Formula  Space group  Functional  Imaginary dielectric function ε2 (interband only) at 0.5 eV  Imaginary dielectric function ε2 (interband only) at 0.75 eV  Imaginary dielectric function ε2 (interband only) at 1 eV  Imaginary dielectric function ε2 (interband only) at 1.25 eV  Imaginary dielectric function ε2 (interband only) at 1.5 eV  Imaginary dielectric function ε2 (interband only) at 2 eV
Tb₂Ti₃Si₄  P4₁2₁2, tetragonal  r²SCAN  67  42  25  18  19  17